| Crystal | Space group | Case | Functional | Result |
|---|---|---|---|---|
| antifluorite disodium selenide | - | (110) plane strained biaxially by -1% | PBEsol+SOC | calculated lowest direct band-gap energy E_dir 1.921 eV |
| WMoTeSe3 | P1 | ε_[001] = +2%, uniaxial | optB88-vdW | harmonic mean of the directional hole effective masses 0.997 m_e |
| GaSnTe2 | P4/mmm | - | PET-OMat-S (machine-learned potential) | incompressibility 44 GPa |
| Mo4S7Se | P3m1 | -0.5% biaxial strain in the (0001) plane | MACE-MPA-0+D3(BJ) (machine-learned potential) | total energy per atom referenced to zero strain 1.000 meV atom⁻¹; average in-plane normal stress (+ tensile, − compressive) -1.794 GPa |